Calculated properties

1. gas-phase reaction LaCp2(NH2) → LaCp2 + NH2: a collision-limit estimate on ωB97M-V//PBE0-D3(BJ) (remark: not checked against measurements) log10 of an upper bound on the high-pressure rate constant in s⁻¹ at 200 °C -26.8, log10 of an upper bound on the high-pressure rate constant in s⁻¹ at 300 °C -19.1, log10 of an upper bound on the high-pressure rate constant in s⁻¹ at 400 °C -13.6
2. HfZrO4 [Pc, No. 7], native oxygen interstitial (O(i)), net spin 1 μB at charge -1 and 0 μB at charge -2: DD-r²SCAN (remark: one charge is never the lowest (negative U); such values missed their lab check) emission FWHM at 0 K for electron capture in charge state -1 0.67 eV
3. reaction SiHCl3* → SiHCl2* + Cl* on Si-terminated PtSi(011) (axes b < a < c) precovered with 5.1 F per nm², 1.58 nm² cell: RPBE//rev-vdW-DF2 (remark: the reactant is unbound in this method, so this means little) reaction barrier measured from the adsorbed reactant 2.56 eV
4. gaseous In(O2CH)2, name: bis(formato)indium: binary-encounter-Bethe (BEB) theory on G0W0 levels//ωB97X-D3(BJ) (remark: not checked against measurements) total cross section for ionization by electron impact at 70 eV 13.9 Å², total cross section for ionization by electron impact at 100 eV 14.2 Å², total cross section for ionization by electron impact at 200 eV 12.3 Å², total cross section for ionization by electron impact at 500 eV 7.80 Å², total cross section for ionization by electron impact at 1000 eV 4.89 Å²